r²SCAN predicts that ZnMgSb$_{2}$ in Pca2$_{1}$ has a shear elastic modulus of 23 GPa and an elastic modulus (E) of 59 GPa.

GGA-PBEsol gives TaHfSi$_{2}$AsSe in P4mm an incompressibility of 146 GPa.

r²SCAN gives Hf6Te2S in P-3m1 a magnetic moment of 0.00 μB/atom.

DD-r²SCANH gives CaCN$_{2}$ (calcium carbodiimide) in R$\bar{3}$m an offset of the lowest direct gap above the band gap computed with DD-r²SCANH of 0.79 eV.

linear response in r²SCAN predicts that Al7B18 in R-3m (spin-orbit: if heavy) has a λ$_{ep}$ of 0.46.

r²SCAN+rVV10 gives the GaBe$_{2}$CuTe$_{4}$(102) surface in I$\bar{4}$ a specific surface energy of 0.55 J/m2.

r²SCAN gives Sr4GeSiB4O14 in P1 a magnetic moment of 0.00 μB/atom.

r²SCAN gives V$_{2}$ZrCrO$_{6}$ in Ibca (remark: without scattering by spins) a lattice thermal conductivity along the a axis at room temperature from the Boltzmann transport equation with r2SCAN of 5.35 W/(m K), a κ$_{ph}$(300 K) parallel to b from the Peierls–Boltzmann equation at the r²SCAN level of 5.25 W/(m K), a lattice contribution to the c-axis thermal conductivity at room temperature from Boltzmann transport theory at the r2SCAN level of 5.98 W/(m K), a mean κ$_{lat}$ at room temperature with no phonon–isotope scattering (r2SCAN phonon BTE) of 5.55 W/(m K) and a maximum directional lattice thermal conductivity at room temperature from the Boltzmann transport equation with r2SCAN of 5.98 W/(m K).

r²SCAN predicts that Sc2CuN in I4mm has a crystallographic density D$_{x}$ of 4.92 g/cm^3, a formation energy ΔE$_{cp}$ relative to the most competing phases of 23 meV per atom, a cohesive energy (E$_{coh}$) of 5.39 eV/atom and a DOS at the Fermi level of 0.34 per eV per atom.

DD-r²SCANH with spin-orbit coupling gives NbFeSb (niobium iron antimonide) in F$\bar{4}$3m an offset of the lowest direct gap above the band gap computed with DD-r²SCANH of 0.69 eV.

r²SCAN predicts that PrNi5P2 in Immm has a ΔH$_{f}$ of -0.70 eV/atom.

r²SCAN predicts that In$_{2}$Sr$_{2}$Ba$_{3}$Se$_{6}$ in R$\bar{3}$m has a ΔH$_{f}$ of -1.91 eV/atom.